Calculations on Ca2Co3O8 in P-1 (at 300 K) with r2SCAN+U yield an a-axis phonon thermal conductivity κ_ph of 20 W m⁻¹ K⁻¹, a lattice thermal conductivity along [010] of 19 W m⁻¹ K⁻¹ and a phonon thermal conductivity parallel to c of 15 W m⁻¹ K⁻¹. With r2SCAN+rVV10, we obtain for Au2 Cs2 Te4 Ti1 in C222 (calculated at 300 K) a phonon thermal conductivity (κ_ph) of 0.46 W m⁻¹ K⁻¹, a lattice thermal conductivity without isotope scattering of 0.47 W m⁻¹ K⁻¹, a lattice thermal conductivity at a crystallite size of 100 nm of 0.34 W m⁻¹ K⁻¹, a lattice heat diffusivity of 0.39 mm²/s, a volumetric specific heat at constant volume of 1.19 MJ/(m³ K) and a specific-heat-weighted anharmonic phonon linewidth in percent of frequency of 5.6. In the lab, MoS2 (P63/mmc) shows a thermal conductivity of 52 W/(m K) (298 K, few-layer). Calculations on molybdenite (MoS2) in P6_3/mmc (calculated at 300 K) with r2SCAN+rVV10 yield a phonon thermal conductivity (κ_ph) of 66 W m⁻¹ K⁻¹, a lattice thermal conductivity without isotope scattering of 78 W m⁻¹ K⁻¹, a lattice thermal conductivity at a crystallite size of 100 nm of 27 W m⁻¹ K⁻¹, a lattice heat diffusivity of 35 mm²/s, a volumetric specific heat at constant volume of 1.90 MJ/(m³ K) and a specific-heat-weighted anharmonic phonon linewidth in percent of frequency of 0.21. Calculations on Rh1 Sb2 in P2_1/c (calculated at 300 K) with DFT-r2SCAN yield a phonon thermal conductivity (κ_ph) of 16 W m⁻¹ K⁻¹, a lattice thermal conductivity without isotope scattering of 16 W m⁻¹ K⁻¹, a lattice thermal conductivity at a crystallite size of 100 nm of 8.3 W m⁻¹ K⁻¹, a lattice heat diffusivity of 9.0 mm²/s, a volumetric specific heat at constant volume of 1.78 MJ/(m³ K) and a specific-heat-weighted anharmonic phonon linewidth in percent of frequency of 0.32. Calculations on MnIn2SnO6 in R3 (at 600 K) with r2SCAN+U yield a phonon thermal conductivity (κ_ph) of 4.6 W m⁻¹ K⁻¹, a lattice thermal conductivity without isotope scattering of 4.6 W m⁻¹ K⁻¹, a lattice thermal conductivity at a crystallite size of 100 nm of 3.2 W m⁻¹ K⁻¹, a lattice heat diffusivity of 1.5 mm²/s, a volumetric specific heat at constant volume of 3.13 MJ/(m³ K) and a specific-heat-weighted anharmonic phonon linewidth in percent of frequency of 4.0. With DFT-r2SCAN, we obtain for ε-TaN in P-62m (calculated at 600 K) (remark: metallic, and in good metals electrons carry most of the heat; by r2SCAN, their part is 64 W/(m K) at 300 K; the lattice part leaves out scattering by electrons, so may be too high) a phonon thermal conductivity (κ_ph) of 74 W m⁻¹ K⁻¹, a lattice thermal conductivity without isotope scattering of 74 W m⁻¹ K⁻¹, a lattice thermal conductivity at a crystallite size of 100 nm of 34 W m⁻¹ K⁻¹, a lattice heat diffusivity of 22 mm²/s, a volumetric specific heat at constant volume of 3.31 MJ/(m³ K) and a specific-heat-weighted anharmonic phonon linewidth in percent of frequency of 0.37. Calculations on Se4 Sr1 Y2 in Cmcm (calculated at 300 K) with r2SCAN+rVV10 yield an a-axis phonon thermal conductivity κ_ph of 2.5 W m⁻¹ K⁻¹, a lattice thermal conductivity along [010] of 1.9 W m⁻¹ K⁻¹ and a phonon thermal conductivity parallel to c of 1.6 W m⁻¹ K⁻¹. With DFT-r2SCAN, we obtain for brown phase BaNd2CuO5 (calculated at 600 K) an a-axis phonon thermal conductivity κ_ph of 2.0 W m⁻¹ K⁻¹, a lattice thermal conductivity along [010] of 2.0 W m⁻¹ K⁻¹ and a phonon thermal conductivity parallel to c of 2.2 W m⁻¹ K⁻¹.